Calculated properties

[Fe(C3H2O4)(H2O)4]+ (solvent: water), octahedral, sextet, ligand bound by 2 carboxyl O; ligand, in any protonation state: malonate | B3LYP-D4/C-PCM with no outer waters | Fe–O_carboxyl bond distance 1.920 Å | shortest Fe–OH2 bond length 2.097 Å | maximum Fe–O(water) bond length 2.115 Å
[Fe(C2H4NO2)(H2O)4]+ (solvent: water), octahedral, quintet, ligand bound by 1 amine N and 1 carboxyl O; ligand, in any protonation state: glycinate | B3LYP-D4/C-PCM with no outer waters | Fe–O_carboxyl bond distance 2.059 Å | bond length d(Fe–N) to the amine donor 2.198 Å | shortest Fe–OH2 bond length 2.172 Å | maximum Fe–O(water) bond length 2.197 Å
[Fe(C7H3NO4)(H2O)3]+ (solvent: water), distorted octahedral, sextet, ligand bound by 2 carboxyl O and 1 ring N; ligand, in any protonation state: dipicolinate | B3LYP-D4/C-PCM with no outer waters | Fe–O_carboxyl bond distance 2.000 Å | Fe–N_ring bond distance 2.068 Å | shortest Fe–OH2 bond length 2.067 Å | maximum Fe–O(water) bond length 2.082 Å
aqueous [Fe(C2H3O2)(OH)(H2O)4]⁺, octahedral, sextet, ligand bound by 1 carboxyl O; ligand, in any protonation state: acetate | B3LYP-D4/C-PCM with no outer waters | Fe–O_carboxyl bond distance 2.025 Å | bond distance between iron and the hydroxyl oxygen 1.844 Å | shortest Fe–OH2 bond length 2.073 Å | maximum Fe–O(water) bond length 2.138 Å
[Fe(C2H4NO2)2(H2O)2]+ (solvent: water), octahedral, sextet, ligand bound by 2 amine N and 2 carboxyl O; ligand, in any protonation state: glycinate | B3LYP-D4/C-PCM with no outer waters | Fe–O_carboxyl bond distance 1.967 Å | bond length d(Fe–N) to the amine donor 2.152 Å | d(Fe–OH2) 2.103 Å